Formula, System, Functional, Remark, Result
thermal ALD cycle [RhCl(CO)2]2/purge/(CH3)2NNH2/purge for Rh growth on Rh(111), "doses: 10 Pa for 2 s then 100 Pa for 10 s, with 5 s purges", a mean-field microkinetic model on optB88-vdW//rev-vdW-DF2 (worse than guessing on published processes), "this model missed its lab check; the model has no sink for the precursor's carbon, so any that stays limits growth; no growth of Rh; that may be false, as this functional puts deposition too far uphill", net growth per cycle (GPC) of Rh at 100 °C 0.00 atoms/nm²
RhCl3/purge/SiH3Cl/purge sequence for thermal RhSi ALD on MnP-structured RhSi(011) with Si termination (cell axes b < a < c), "doses: 10 Pa for 2 s then 100 Pa for 10 s, with 5 s purges", a mean-field microkinetic model on rev-vdW-DF2 (worse than guessing on published processes), "this model missed its lab check; growth from the precursor alone may be false; some by-products' volatility is assumed; saturation is unsure, as dense layers rebuild the surface; by-products leave only because the model's crowding weakens their binding; self-limited growth; growth may be false, as a reactant would probably just condense", net growth per cycle (GPC) of Rh at 100 °C 2.4 atoms/nm²; net growth per cycle (GPC) of Si at 100 °C 2.4 atoms/nm²